Computed values

Ba$_{2}$Mn$_{2}$TiSi$_{2}$O$_{9}$(PO$_{4}$) in P-1, no. 2 by r2SCAN+U shifted to the HSE06 gap => calculated onset above band gap 0.05 eV, onset of direct absorption at 10 per μm 1.97 eV, efficiency of an ideal solar cell 0.5 μm thick by direct absorption 27.3 %